formula  symmetry  case  method  result
ordered Ba<sub>0.5</sub>Sr<sub>0.5</sub>Pb<sub>3</sub>  P3m1  -  r2SCAN+rVV10  work of adhesion to sapphire(0001) (r2SCAN+rVV10) 1.09 J m-2; W<sub>adh</sub>/(2γ_film) on a sapphire(0001) substrate calculated with r²SCAN+rVV10 1.1
theta-TaN  -  partner: sapphire(0001), face: (0 0 1)  r2SCAN+rVV10  work of adhesion to sapphire(0001) (r2SCAN+rVV10) 2.20 J m-2
rock-salt HfC  Fm-3m  -  r2SCAN+rVV10  work of adhesion to sapphire(0001) (r2SCAN+rVV10) 1.34 J m-2; interfacial energy with sapphire(0001) (r2SCAN+rVV10) 2.95 J m-2; W<sub>adh</sub>/(2γ_film) on a sapphire(0001) substrate calculated with r²SCAN+rVV10 0.31
intermetallic SrPtGa  P2<sub>1</sub>3  -  r2SCAN+rVV10  work of adhesion to sapphire(0001) (r2SCAN+rVV10) 2.31 J m-2; W<sub>adh</sub>/(2γ_film) on a sapphire(0001) substrate calculated with r²SCAN+rVV10 1.09